Relaxed structures from a DFT study of the gas-phase oxidative addition CuCl + HBr → CuHBrCl

They can include metastable forms and fragments. Learned potentials proposed many of the starting structures.

A free molecule (1 Br, 1 Cl, 1 Cu and 1 H atoms, triplet), relaxed in ωB97X-D3(BJ):
4
pbc="F F F"
Cu -0.04 0.205 -0.149
Br 0.424 -1.419 1.309
Cl 0.412 2.24 -0.208
H -0.796 -1.026 -0.952

A free molecule (1 Br, 1 Cl, 1 Cu and 1 H atoms, triplet), relaxed in ωB97X-D3(BJ):
4
pbc="F F F"
Cu -0.085 0.592 -0.275
Br 0.594 -1.18 1.15
Cl -1.031 -1.272 -1.093
H 0.522 1.86 0.219
